Computed values

We ran r2SCAN+rVV10 on Pb6S2Te3Se (Cm, No. 8) (remark: doubtful: it includes the strain energy of another functional's geometry) and found that its ΔH_mix relative to Pb3STe2 (P-3m1) and Pb3SSe2 (P-3m1) is 7.455 meV/atom.